TASK run on Cu_Ga defect near the interface between amorphous Al2O3 and the amorphous InGa3Zn2O8 beneath it, d = 0.4 Å from interface 1 into a-InGa3Zn2O8, local coordination 4 × O (remark: one site in one model; one charge is only metastable; the glass itself may hold the carrier; includes a wider rearrangement of the stack; not converged with the cell's size; its depth differs with its charge) finished: ε(+3/0) − E_VBM, a-InGa3Zn2O8 = -0.09 eV
HSE06 run on Zn_Hf defect near the interface between amorphous HfO2 and the amorphous InGa3Zn2O8 beneath it, d = 1.0 Å from interface 1 into a-HfO2, local coordination 5 × O (remark: one site in one model; involves a charge at which the stack's own anions bond to each other; this method missed its lab check) finished: ε(+1/0) − E_VBM, a-InGa3Zn2O8 = 1.56 eV, CTL (+1/0) depth below the a-InGa3Zn2O8 CBM = 1.30 eV, ε(+1/0) − E_VBM, a-HfO2 = 1.01 eV, CTL (+1/0) depth below the a-HfO2 CBM = 4.55 eV